Simulation summary

Calculations on an In atom (bonded to 5 O at 2.04 to 2.18 Å) in amorphous In-Zn mixed oxide with a molar In-to-Zn ratio of 2:1 (quenched structure 4, no defects) with r²SCAN with semicore states (remark: such values missed their lab check, which had only other elements; a learned potential made the glass) yield a C_Q(¹¹⁵In) of 311 MHz.